When PtAgZn4 (C2/m) is calculated with r2SCAN, the occupation n_5d per Pt atom is 9.3, the occupied Pt 5d band centre relative to EF is -3.66 eV, the occupation n_4d per Ag atom is 9.9, the occupied Ag 4d band centre relative to EF is -5.60 eV, the occupation n_3d per Zn atom is 10 and the occupied Zn 3d band centre relative to EF is -7.84 eV.
We ran r2SCAN on monoclinic O3Tm2 and found that its conduction-band effective mass is 1.00 m_e.
We ran r2SCAN on NbMoNi6 (Pmm2) and found that its reflectivity at 450 nm is 65 %, its reflectivity at 550 nm is 61 %, its reflectivity at 633 nm is 62 % and its reflectivity at 650 nm is 61 %.
When CTe3Ti3 (P21/m) is calculated with r2SCAN+rVV10, the plasma energy is 2.12 eV, the rms electron group velocity at EF is 3.14 ×10⁵ m/s, the ρλ is 37.5 ×10⁻¹⁶ Ω m², the plasma frequency along the direction where it is lowest is 0.56 eV, the ωp,max is 3.50 eV and the ρλ along the most favorable axis is 14.3 ×10⁻¹⁶ Ω m².